Computed values

Calculations on MgTaCu4 (F-43m) with EAM (force field) yield an isotropic shear modulus μ (Hill approximation) of 38.26 GPa, an E<sub>VRH</sub> of 101.9 GPa, an elastic constant C<sub>11</sub> of 134.5 GPa, an elastic constant C<sub>12</sub> of 84.42 GPa, an elastic constant C<sub>44</sub> of 50.83 GPa and a polycrystalline Poisson's ratio ν (Hill average) of 0.332.
With DFT (LDA), we obtain for ReWCr10 (C2/m) (remark: doubtful: the run may have ended in a false, metastable or unconverged electronic or spin state) a mean density of states in a window of roughly ±0.4 eV centred on E<sub>F</sub> of 1.028 states/eV per atom and a max. atomic spin moment m<sub>s</sub> of 0.001 μB.
Calculations on monoclinic Sr<sub>2</sub>Hf<sub>3</sub>S<sub>8</sub> (C2/m) (at 6 GPa) with DFT (r2SCAN) (remark: without LO-TO splitting) yield an ω<sub>max</sub>(Γ) of 388 cm⁻¹.
Calculations on cubic Sc<sub>7</sub>In (Fm-3m) with DFT (LDA) yield a volume per atom of 22.0 Å³/atom.
Calculations on hexagonal Ba<sub>2</sub>Ag<sub>2</sub>AsBi (P-6m2) with hybrid DFT (HSE06) yield a volume per atom of 30.8 Å³/atom.
Calculations on monoclinic La<sub>3</sub>Bi<sub>6</sub>SbAs<sub>2</sub> (C2/m) with optB88-vdW yield a calculated bandgap of 0.00 eV.
With SevenNet-l3i5 (machine-learned potential), we obtain for B4PAs2Sb (R3m) (-0.5% biaxial strain in the (11-20) plane) (remark: without LO-TO splitting) an ω<sub>max</sub>(Γ) of 728 cm⁻¹.
With HSE06+BSE, we obtain for RbLiCl2 (P4/nmm) (+2.4% uniaxial strain along [001]) an electron–hole binding energy of the lowest direct excitonic state of 0.870 eV, an energy of the lowest optically active exciton of 5.454 eV and a refractive index at 589 nm including excitonic effects of 1.739.
With rVV10, we obtain for monoclinic InGa<sub>5</sub>Se<sub>5</sub>S (Cm) (at 2 GPa) a wavenumber of the lowest-lying optical phonon at the Brillouin zone centre (negative if imaginary) of 51.53 cm⁻¹.
Calculations on Zr4RuPd (P4/mmm) with SevenNet-0 (machine-learned potential) yield an incompressibility of 123 GPa.
With SOGGA, we obtain for tetragonal CoPd<sub>3</sub> (P4/mmm) (-2% biaxial strain in the (001) plane) a wavenumber of the lowest-lying optical phonon at the Brillouin zone centre (negative if imaginary) of 114.8 cm⁻¹.
With DFT (r2SCAN), we obtain for hexagonal Ti<sub>3</sub>Ir<sub>2</sub>CoAl<sub>3</sub> (P-62m) a crystallographic density D<sub>x</sub> of 8.426 g cm⁻³, an average nearest-neighbor distance ⟨d<sub>NN</sub>⟩ of 2.554 Å, a unit-cell parameter a of 7.125 Å, a cell length c of 2.994 Å and a Co-site bond length averaged over the 6 nearest neighbours of 2.421 Å.